[HSE06] orthorhombic barium gadolinium cobalt oxide BaGd2CoO5 [Immm, no. 71]: highest Gd on-site moment magnitude within atom-centered spheres = 6.87 μ_B, highest Co on-site moment magnitude within atom-centered spheres = 2.48 μ_B
[HSE06] monoclinic RaCr(AsO4)2 [C2/m, no. 12]: highest Cr on-site moment magnitude within atom-centered spheres = 1.70 μ_B
[HSE06] monoclinic potassium molybdenum fluoride K3MoF7 [Cm, no. 8]: highest Mo on-site moment magnitude within atom-centered spheres = 1.17 μ_B
[HSE06] tetragonal barium bismuth cobalt oxide Ba2BiCoO6 [I4/mmm, no. 139]: highest Co on-site moment magnitude within atom-centered spheres = 2.96 μ_B, highest O on-site moment magnitude within atom-centered spheres = 0.16 μ_B
[HSE06] monoclinic Ba4AuSbI2 [P2/m, no. 10]: highest Au on-site moment magnitude within atom-centered spheres = 0.15 μ_B, highest Ba on-site moment magnitude within atom-centered spheres = 0.12 μ_B
[HSE06] monoclinic lithium manganese bromide LiMnBr4 [P2/m, no. 10]: highest Mn on-site moment magnitude within atom-centered spheres = 4.00 μ_B
[HSE06] rhombohedral Ni2Fe3Nb(PO4)6 [R3, no. 146]: highest Fe on-site moment magnitude within atom-centered spheres = 4.06 μ_B, highest Ni on-site moment magnitude within atom-centered spheres = 1.77 μ_B
[HSE06] monoclinic Ag(NO3)2 [C2/c, no. 15]: highest Ag on-site moment magnitude within atom-centered spheres = 0.50 μ_B
[HSE06] orthorhombic MgV2O2(BO3) [Pbam, no. 55]: highest V on-site moment magnitude within atom-centered spheres = 2.14 μ_B
[HSE06] triclinic copper manganese oxide Cu5Mn2O10 [P-1, no. 2]: highest Mn on-site moment magnitude within atom-centered spheres = 1.55 μ_B, highest Cu on-site moment magnitude within atom-centered spheres = 0.72 μ_B, highest O on-site moment magnitude within atom-centered spheres = 0.15 μ_B
[HSE06] trigonal nickel iridium fluoride NiIrF6 [P-31c, no. 163]: highest Ni on-site moment magnitude within atom-centered spheres = 1.77 μ_B, highest Ir on-site moment magnitude within atom-centered spheres = 0.56 μ_B
[HSE06] monoclinic Sr2NiPoO6 [C2/m, no. 12]: highest Ni on-site moment magnitude within atom-centered spheres = 1.68 μ_B